| crystal | space group | system | method | remark | result |
|---|---|---|---|---|---|
| a free-standing (110) film of 6 cation layers cut from tetragonal (P42/nmc) Hf0.5Zr0.5O2 | - | indexed on a 3.6 × 3.6 × 5.2 Å cell, Hf and Zr in alternate planes, with 1 H2O taken up on each face per 26 Å² cell | r2SCAN on r2SCAN+rVV10 geometries | not checked against measurements; it may have no barrier to the lower form; sensitive to the arrangement of H; only metastable | absolute vacuum-level difference between the two surfaces 0.02 eV |
| surface-fluorinated α-Al2O3(0001) bearing 15.3 bridge-bonded F per nm² | - | surface F atom (bonded to Si of the adsorbate; 2.2 Å above the adsorbate-free surface's top heavy atom) beside reacted SiH2 (turned into FH2Si (with F from the slab, on Al)), θ = 0.73 nm⁻² | PBEsol ΔSCF on r2SCAN+rVV10 geometries | its lab check passed, but had no case like this; other products may be lower | fluorine 1s ionisation energy referred to the adsorbate-free surface's vacuum level after calibration against a single measured line 691.30 eV |
| N vacancy near the interface of SiO2 on the polar faces of Al0.25Ga0.75N | - | 1.3 Å into the Al0.25Ga0.75N from interface 1, the metal face, (0001), of Al0.25Ga0.75N against SiO2, total charge +2, reaction: H in the N vacancy → the vacancy + H on a nearby anion | r2SCAN + harmonic transition-state theory | one path at one site in one model; may include a change elsewhere in the stack; only H's modes are counted; no tunnelling; not checked against measurements | deuterium kinetic isotope effect (k_H/k_D) on the forward rate constant at 125 °C 1.6; deuterium kinetic isotope effect (k_H/k_D) on the forward rate constant at 400 °C 1.5; k_r,H/k_r,D at 125 °C 4.2; k_r,H/k_r,D at 400 °C 2.4 |
| AlN(0001), with three F for every four top Al atoms | - | surface Al atom (bonded to 3 N and 2 F; 1.7 Å below the surface's top heavy atom; one of 3 alike) | r2SCAN ΔSCF on r2SCAN+rVV10 geometries | its lab check passed, but had no case like this; the slab has an unscreened polarization field | final-state (screening) contribution to the Al 2p3/2 binding energy shift from the substrate line 0.28 eV |
| N(CH3)2 overlayer on tetragonal WSi2(112) with Si termination | - | slab area 1.24 × 10⁻¹⁴ cm² per cell | rev-vdW-DF2 | not checked against measurements; the surface itself rearranges | adlayer formation energy per adsorbate at 5.6 nm⁻², from CH4(g), NH3(g) and H2(g) 1.06 eV; adlayer formation energy per adsorbate at 6.4 nm⁻², from CH4(g), NH3(g) and H2(g) 1.35 eV |
| bare Ta(110) | - | surface Ta atom (bonded to 10 Ta, and to 2 O and C of the adsorbate; level with the adsorbate-free surface's top heavy atom) beside reacted acetic acid (split into C2H3O (on Ta) and OH (on Ta)), coverage 0.81 per nm² | r2SCAN+rVV10 | other products may be lower | d_min(Ta–Ta) 2.81 Å; maximum Ta–Ta bond length 3.32 Å; minimum Ta–O bond distance to the adsorbed species 2.14 Å; longest Ta–O(ads) bond length 2.28 Å; length of the Ta-C bond to the adsorbed species 2.30 Å |
| tetragonal (P42/nmc) HfO2 with Ba on 3.12% of the cation sites and compensating vacancies on 1.56% of the O sites | - | clamped to the polar phase's (001) plane at 0% biaxial strain, in its own lowest orientation, one quasi-random Hf31BaO63 cell | HSE06 on r2SCAN+rVV10 geometries | not checked against measurements; the tetragonal cell is distorted, and is tetragonal only on average | calculated band gap (counting any defect levels) 5.95 eV |
| gas-phase dissociative ionization e⁻ + GeHMe2Cl → GeHMeCl + CH3⁺ + 2 e⁻ | - | - | PBE0-D3(BJ)//ωB97X-D3(BJ) | not checked against measurements | 0 K thermochemical threshold energy 13.30 eV |
| layered hexagonal (held flat) Ga0.75Sc0.25N with O on 12.5% of the anion sites and compensating vacancies on 4.17% of the cation sites | - | stress-free, one quasi-random Ga34Sc12N42O6 cell | GGA-PBEsol | not checked against measurements | a 3.431 Å; lattice constant c 4.519 Å |
| vacuum-separated ZrO2 (201) slab containing 7 cation planes and constructed from the antipolar orthorhombic structure (space group Pbca) | - | clean slab, indexed to a 10.1 × 5.3 × 5.1 Å bulk cell | r2SCAN+rVV10 | not checked against measurements | separation of cation layers 1 and 2 (layer 1 outermost, mean of the two faces) 1.707 Å; separation of cation layers 2 and 3 (layer 1 outermost, mean of the two faces) 1.786 Å; separation of cation layers 3 and 4 (layer 1 outermost, mean of the two faces) 1.779 Å |
| dissociative electron ionisation of an isolated NbO(NH2)3 molecule into NbO(NH2)2⁺, neutral NH2 and 2 outgoing electrons | - | - | ωB97M-V//ωB97X-D3(BJ) | not checked against measurements; a structure keeps a stray imaginary mode | 0 K thermochemical threshold energy 11.04 eV |
| β-Si3N4(0001) with Cl and NH coverages of 6.0 and 6.0 nm⁻² | - | reaction Cl* + BuSH → SBu* + HCl (BuSH = butanethiol), 1.50 nm² of surface per supercell | r2SCAN+rVV10 | - | d_TS(H–Cl) of the bond formed in the reaction 2.50 Å; d_TS(S–Si) of the bond formed in the reaction 2.57 Å; Cl–Si separation at the saddle point for the bond that breaks 3.03 Å; H–S separation at the saddle point for the bond that breaks 1.35 Å; TS imaginary frequency (lower bound) 103 cm⁻¹; zero-point energy correction to the transition-state energy relative to the separated reactants 0.04 eV |
| CuAu-I ordered GaInAs2 | - | point defect V_{Ga}, total magnetic moment 0 μB for q = -1 and 1 μB for q = -2 | HISS | the spin is unsure; may be a broken-symmetry spin state; such values missed their lab check | E(q = -2, R_eq of q = -1) − E(q = -2, R_eq of q = -2) 0.42 eV |
| monoclinic (P21/c) HfO2 with Sc on 6.25% of the cation sites and F on 3.12% of the anion sites | - | stress-free, one quasi-random Hf30Sc2O62F2 cell | r2SCAN+rVV10 | - | average AIM (Bader) charge of Sc 2.14 e; average AIM (Bader) charge of Hf 2.72 e; average AIM (Bader) charge of O -1.36 e; average AIM (Bader) charge of F -0.81 e |
| amorphous InGaZnO4 of low density (5.24 g/cm³) | - | O atom (bonded to 1 In and 2 Zn; 2.93 Å from the defect) at interstitial H (charge -1; as H on metal; nearest metals Zn at 1.7 Å, Zn at 1.8 Å, Zn at 3.5 Å, Ga at 3.6 Å and In at 3.7 Å) | r²SCAN | such values missed their lab check; a learned potential made the glass; usually not the lowest form at this charge; includes a lasting rearrangement of the glass | ¹⁷O quadrupolar coupling constant C_Q 3.44 MHz; quadrupolar asymmetry parameter η_Q 0.65 |
| fluorine substituting for oxygen in amorphous indium gallium zinc oxide (In:Ga:Zn = 1:3:6) | - | n-type limit (E_F at the CBM), ½F2 and ½O2 reservoirs, O site with pre-defect bonds to Zn of 1.97, 1.97, 1.98 and 2.07 Å | HSE | a learned potential made the glass; not checked against measurements; one site in one model | formation energy of the defect in the +1 charge state -0.56 eV |
| free-standing (110) slab of nonpolar orthorhombic (Pbcn) HfO2 with 6 cation layers | - | clean slab, indexed to a 4.9 × 5.7 × 5.2 Å bulk cell | LDA on r2SCAN+rVV10 geometries | not checked against measurements | surface energy (mean of both faces) 1.62 J/m^2; energy with respect to the bulk monoclinic (P21/c) phase 515.6 meV per cation; relative energy of the parent bulk polymorph, referenced to bulk monoclinic P21/c 184.9 meV per cation; absolute vacuum-level difference between the two surfaces 0.00 eV |
| 8-formula-unit anatase TiO2 supercell with 1 Si substituted for Ti | - | (101)-oriented film under +2% biaxial strain, space group Cm | GGA-PBEsol | not checked against measurements | strain energy referenced to the fully relaxed, stress-free cell 24.0 meV per formula unit; avg. in-plane stress (tensile +, compressive −) 5.7 GPa |
| Mo–Sb pair (neutral atoms, isolated) | - | ΔE = E_pair − ΣE_atom, lowest electronic state identified | scalar-relativistic LDA | not checked against measurements | interaction energy at a separation of 0.8 Å 600.9 eV; interaction energy at a separation of 0.9 Å 373.8 eV; interaction energy at a separation of 1 Å 242.1 eV; interaction energy at a separation of 1.1 Å 159.8 eV; interaction energy at a separation of 1.2 Å 106.0 eV; interaction energy at a separation of 1.3 Å 70.33 eV |
| amorphous-phase Si4O5N2 | - | one CH4 molecule | PBE0-D3(BJ) on r2SCAN+rVV10 geometries | not checked against measurements; a learned potential made the glass | median over 5 cells of the minimum solution energy (relative to the free gas, negative if bound) -0.10 eV |
| ligand-exchange equilibrium [Si(C2H3O2)(OH)4]⁻ + C2H4O2 ⇌ [Si(C2H3O2)2(OH)3]⁻ + H2O in water | - | ligand, in any protonation state: acetate | PBE0-D3(BJ)/SMD//B3LYP-D4 with 12 explicit outer waters | not checked against measurements, and ωB97M-V/SMD's mean absolute error on binding constants is 1.8 log units | log K at 25 °C 1.5 |
| methylated a-SiO2 (SiOCH model) with 2.8 Si-CH3 and 1.4 OH per nm² | - | inhibitor layer of trimethoxy(phenyl)silane (bound by SiPh(OMe)3 + H* → SiC8H11O2* + CH4O), 1.45 nm² of surface per supercell | HSE06-D3(BJ)//r2SCAN+rVV10 | r2SCAN+rVV10 missed its lab check on layers' densities and losses; another form might fill its gaps; one patch of a glass that a learned potential made; the slab may have a lower form; this layer may not form | differential reaction energy per molecule between coverages of 0 and 0.7 nm⁻² -0.92 eV; differential reaction energy per molecule between coverages of 0.7 and 1.4 nm⁻² 0.33 eV |
| antipolar orthorhombic (Pbca) HfO2 with Sn on 6.25% of the cation sites | - | stress-free, one quasi-random Hf30Sn2O64 cell | r2SCAN+rVV10 | - | average AIM (Bader) charge of Sn 2.61 e; average AIM (Bader) charge of Hf 2.73 e; average AIM (Bader) charge of O -1.36 e |
| copper | #225 | N bound to a monovacancy, relative to the vacancy-free host, N adjacent to 5 Cu, NH3 as N source and H2 as by-product | PBEsol on rescaled r2SCAN geometries | not checked against measurements | energy of solution ΔE_sol (ZPE not included) 3.97 eV; solution energy with zero-point vibrational energy (ZPVE) evaluated at the r2SCAN level 3.54 eV |